Task: estimate the r2SCAN+rVV10 result for tetragonal (P42/nmc) Hf0.5Zr0.5O2 with Nb on 6.25% of the cation sites and N on 3.12% of the anion sites (stress-free, one quasi-random Hf15Zr15Nb2O62N2 cell).
Answer: Q_Bader(Nb), mean 2.73 e, Q_Bader(Hf), mean 2.74 e, Q_Bader(Zr), mean 2.69 e, Q_Bader(O), mean -1.35 e and Q_Bader(N), mean -1.57 e

Task: estimate the r2SCAN+rVV10 result for tetragonal (P42/nmc) HfO2 with Nb on 6.25% of the cation sites and N on 3.12% of the anion sites (stress-free, one quasi-random Hf30Nb2O62N2 cell).
Answer: Q_Bader(Nb), mean 2.73 e, Q_Bader(Hf), mean 2.73 e, Q_Bader(O), mean -1.36 e and Q_Bader(N), mean -1.57 e